Computed values

According to vdW-DF3-opt2, YCu2Si [Cmcm, No. 63] has a DOS within ~0.2 eV of EF of 0.496 states/eV per atom.
According to optB86b-vdW, AgCuZn4 [C2/m, No. 12] has a DOS within ~0.2 eV of EF of 0.211 states/eV per atom.
At the LDA level, HfTaSnTe6 [P3m1] (+3% uniaxial strain along [11-20]) shows a DOS within ~0.2 eV of EF of 0.525 states/eV per atom.
At the HSE06 level, TiW2Al5 [P4/mmm, No. 123] (under uniaxial strain of +1% in the [110] direction, other dimensions fixed) shows a DOS within ~0.2 eV of EF of 0.334 states/eV per atom.
At the PBEsol level, Nb7In [Cmmm, No. 65] (pressurized to 3 GPa) shows a DOS within ~0.2 eV of EF of 0.756 states/eV per atom.
According to PBEsol, Hf2Pt2Co2ZnGa [P-4m2, No. 115] has a DOS within ~0.2 eV of EF of 0.648 states/eV per atom, a DOS spin polarization near EF of -20.42 % and a largest atomic spin magnetic moment of 0.974 μ_B.
At the r2SCAN+rVV10 level, WP4 [C2/c] shows a DOS within ~0.2 eV of EF of 0.087 states/eV per atom.
According to r2SCAN, CrIr4 [I4/m, No. 87] has a DOS within ~0.2 eV of EF of 0.894 states/eV per atom.